DFT results

formula, system, functional, remark, "base-10 logarithm of the reaction probability per incident gas molecule at 300 °C, if not blocked by the layer"
the reaction H2O2* → 2 OH* on Rh(111) precovered with 1.9 (EtCp) per nm², 1.57 nm² cell, harmonic transition-state theory on optB88-vdW//rev-vdW-DF2, the same calculation in rev-vdW-DF2 missed its lab check on clean surfaces' barriers; any barrier to entering the layer is left out, 0.0
reaction Ru(cymene)(tmm)* → Ru(tmm)* + cymene* on Ru(0001) precovered with 10.1 H per nm², "1.59 nm² cell, cymene: p-cymene, tmm: trimethylenemethane", harmonic transition-state theory on RPBE//rev-vdW-DF2, "the search may have missed a lower arrangement of the layer; any barrier to entering the layer is left out; DFT didn't follow the whole path; may be too fast, as any rise to the separated fragments isn't counted", -25.9
reaction Ir(EtCp)(cod)* → Ir(cyclo[CCH2CH2CHCHCH2CH2CH])(EtCp)* + H* on Ir(111) precovered with 3.7 CO per nm², "1.61 nm² cell, cod: 1,5-cyclooctadiene", harmonic transition-state theory on r²SCAN+rVV10//rev-vdW-DF2, "the same calculation in rev-vdW-DF2 missed its lab check on clean surfaces' barriers; any barrier to entering the layer is left out; may be too fast, as any rise to the separated fragments isn't counted", 0.0
"loss of one Cl atom from adsorbed MoO₂Cl₂ to the Mo(321) surface, leaving MoO₂Cl* and Cl*, at a NH precoverage of 12.6 per nm²", 1.11 nm² cell, harmonic transition-state theory on optB88-vdW//rev-vdW-DF2, "the same calculation in rev-vdW-DF2 missed its lab check on clean surfaces' barriers; the saddle has no imaginary mode on a rigid slab; may be too fast, as any rise to the separated fragments isn't counted", 0.0